DFT results

formula & space group & method & result \\
\hline
Cs₂U₃PuO₁₂ & R3̄m, rhombohedral & r2SCAN+U & Pu 6d orbital occupancy per atom 1.3; occupied Pu 6d band center relative to the valence band maximum -3.47 eV; Pu 5f orbital occupancy per atom 4.7; occupied Pu 5f band center relative to the valence band maximum -1.30 eV; O 2p orbital occupancy per atom 4.6; occupied O 2p band center relative to the valence band maximum -2.59 eV \\
BaSr₂Sb₂ & P3̄m1, trigonal & r2SCAN+rVV10 & Ba 5p orbital occupancy per atom 6.0; occupied Ba 5p band center relative to the valence band maximum -13.29 eV; Sb 5s orbital occupancy per atom 1.8; occupied Sb 5s band center relative to the valence band maximum -7.71 eV; Sb 5p orbital occupancy per atom 5.0; occupied Sb 5p band center relative to the valence band maximum -0.84 eV \\